- Rb2BaHgF8 (space group P2/m): r²SCAN shifted to the HSE06 gap refractive index at 589 nm (along b) 1.45, refractive index at 589 nm (at 39° from a) 0.98, refractive index at 589 nm (at 46° from c) 1.91
- YIn2AlSe6 (space group C2/c): r²SCAN+rVV10 electron effective mass 0.67 electron masses